Computed values

Q: What does OFR2 give for P2OS2 [C2/m, No. 12] (remark: doubtful)?
A: The electron effective mass m* is 0.46 m0.

Q: What does LDA give for Hg3ZrSe2Br6 [P21/c, No. 14] (remark: doubtful)?
A: The electron effective mass m* is 0.43 m0.

Q: What does r2SCAN+D3(BJ) give for In3GaSe3S [R3m, No. 160]?
A: The electron effective mass m* is 0.13 m0.

Task: estimate the r2SCAN result for ordered GeSe0.25Te0.75 [Pm, No. 6] (uniaxial strain ∥ [100]: +1.6%) (remark: doubtful: the gap is so narrow that the bands may be inverted).
Answer: electron effective mass m* 0.31 m0

Task: estimate the r2SCAN result for CdPb4Se5 [I4/mmm] (+2% biaxial strain in the (110) plane, other dimensions held).
Answer: electron effective mass m* 0.24 m0

Task: estimate the HSE06+D3 result for Sb4TeSe3Br4 [P3m1, No. 156].
Answer: electron effective mass m* 0.28 m0

Task: estimate the rVV10 result for C12F8N4S2 [C2/m, No. 12] (remark: doubtful).
Answer: electron effective mass m* 1.93 m0

Task: estimate the GLLB-SC result for SiP2O6F2 [P-3] (+1.5% biaxial strain in the (0001) plane).
Answer: electron effective mass m* 0.62 m0